First-principles data

crystal & space group & system & method & remark & result \\
\hline
quartz (SiO₂) & P3₂21, trigonal & complex formed by a vacant oxygen site and boron incorporated on the silicon sublattice, charge +1, C1 symmetry, local vibrational mode: the 2nd highest of 4 & DFT (r2SCAN) & its lab check passed, but had no case like this & ω_harm 1331 1/cm; harmonic local-mode frequency with boron-10 substituted for the defect's boron-11 atom 1368 1/cm \\
gas-phase ligand exchange MoH2Cp2 + Al(CH3)3 → MoH(CH3)Cp2 + AlH(CH3)2 & - & - & PBE0-D3(BJ)//ωB97X-D3(BJ) & not checked against measurements & 298 K reaction enthalpy 85.5 kJ/mol \\
Rh adatom on O-precovered Rh(211) (7.5 O/nm²) & - & supercell area of 1.07 nm² & rev-vdW-DF2 & this method missed its lab check on clean surfaces & formation energy relative to Rh(s) 0.62 eV; weakening of adsorption relative to the clean surface (positive if weaker) 0.21 eV \\
marcasite-type NiSb₂ & - & r²SCAN geometry, c < a < b setting & DFT (r2SCAN) & - & ⟨vF⟩ 7.15 ×10⁵ m/s \\
amorphous InGaZnO4 with 6.9 OH per nm² & - & reaction O-H* + MoO2Cl2 → O-MoO2Cl* + HCl (first ligand exchange), 1.16 nm² cell & ωB97M-V//r²SCAN+rVV10 & not checked against measurements; one patch of a glass that a learned potential made & ΔE_ads before reaction (negative if bound) -1.93 eV; E(separated products) − E(separated reactants) -1.01 eV; ΔE_rxn from the separated reactants to the adsorbed products, prior to desorption -1.30 eV; desorption energy of the volatile product 0.29 eV \\
vacancy-compensated ZB Al₀.₈₃Sc₀.₁₇N (2.08% of cation sites and 2.08% of N sites vacant) & - & zero external stress, random alloy modelled by one Al₃₉Sc₈N₄₇ SQS & DFT-LDA & - & a-axis lattice parameter 4.422 Å \\
reaction Ru(tmm)(CO)3* + O* → Ru(tmm)(CO)2* + CO2* on Ru(0001) precovered with 5.0 O per nm² & - & 1.59 nm² cell, tmm: trimethylenemethane & rev-vdW-DF2 & this method missed its lab check on clean surfaces' barriers & Ea relative to separately adsorbed reactants 1.34 eV \\
reaction 31 NiCp2(g) + 12 SiCl4(g) + 55 H2(g) → Ni31Si12(s) + 62 CpH(g) + 48 HCl(g) & - & - & CCSD(T) with measured sublimation enthalpies and rev-vdW-DF2's formation energy of the solid & - & reaction enthalpy ΔH at T = 298 K 9.64 eV \\
the aqueous cleavage of the P-O bond of [P(O)(OH)2-OP(O)2(OH)]⁻ by water & - & 3 further explicit waters, in pure water, direct path with no adduct & ωB97M-V/SMD//B3LYP-D4 & this method missed its lab check & ΔEel(separated reactants → reactant complex) -75.1 kJ/mol; electronic energy of the transition state relative to the separated reactants (P-O forms and P-O breaks) 49.8 kJ/mol; ΔE_elec of the product complex vs. separated reactants -89.9 kJ/mol \\
one Zr atom on free-standing graphene with a divacancy whose 4 rim atoms are replaced by N and O in turn & - & at its deepest site & r²SCAN+rVV10 & - & r_min(Zr–C) 2.14 Å \\
pristine (100) surface of TiN & - & reaction [C5H4N]* + Ru(dmbd)(CO)3 → [C5H4N]Ru(dmbd)(CO)2* + CO (Ru(dmbd)(CO)3 = tricarbonyl(2,3-dimethylbutadiene)ruthenium) at a full inhibitor layer of pyridine (bound by pyridine → C5H4N* + ½ H2; 4.5 per nm²), less one molecule per cell,, 1.78 nm² supercell, gas pressure 10 Pa & transition-state theory on r²SCAN+rVV10 & not checked against measurements; from a constrained structure, not a true saddle; its electronic state is in doubt; with estimated vibrations & log10 of the frequency factor for reaction of the adsorbed molecule in s⁻¹ at 250 °C 11.8; log10 of the surface reaction rate constant relative to the adsorbed state, k in s⁻¹, T = 250 °C -26.7 \\
HfO₂ (amorphous) & - & reaction Hf-O + H2O → Hf-OH + H-O of one molecule with one Hf-O bond, attack on the Hf of an HfO6 unit at one 2.08 Å bond chosen for a low saddle point, leaving O shared by 3 Hf at 106° and 147° to that bond & PBE0-D3(BJ) on r²SCAN+rVV10 geometries & a learned potential made the glass; the attacked bond doesn't fully break & theoretical transition-state band gap at Γ 6.52 eV; theoretical Γ-point band gap of the product supercell 6.50 eV \\
gas-phase release of a singly charged chlorine cation from MoFCl₅⁺ to form MoFCl₄ & - & - & ωB97M-V//ωB97X-D3(BJ) & not checked against measurements; far from the other functionals & ΔE of dissociation at 0 K 3.88 eV \\
(0001) surface of β-Si₃N₄ terminated by NH₂ (6.0 nm⁻²) and NH (6.0 nm⁻²) & - & etch step (*N)2(*NH)Si(OCH3) + HF(g) → (*N)2(*NH)SiF + CH3OH(g) (HF replacing OCH3), cell area 1.50 nm² & HSE06-D3(BJ)//r²SCAN+rVV10 & - & theoretical initial thin-slab band gap including surface states 4.23 eV; highest occupied level of the slab relative to the vacuum level before reaction -4.88 eV; vacuum-aligned LUMO level of the starting slab -0.65 eV; theoretical transition-state bandgap of the thin slab with surface states 4.08 eV; theoretical electronic gap of the thin product slab (surface states included, no gas-phase products present) 4.30 eV; highest occupied energy level of the slab relative to vacuum after the reaction step and removal of any gaseous product -5.04 eV \\
gas-phase reaction GaMe3 + HF → GaMe2F + CH4 & - & - & CCSD(T)//PBE0-D3(BJ) & - & ΔH_298K for the reaction -119.4 kJ/mol \\
LaAu2Si2 & I4/mmm & r2SCAN structure & DFT (r2SCAN) & - & G/A (ballistic) across (001) 0.433 ×10¹⁵ S/m²; G/A (ballistic) across (100) 0.425 ×10¹⁵ S/m²; G/A (ballistic) across (110) 0.416 ×10¹⁵ S/m²; G/A (ballistic) across (101) 0.430 ×10¹⁵ S/m²; G/A (ballistic) across (111) 0.423 ×10¹⁵ S/m² \\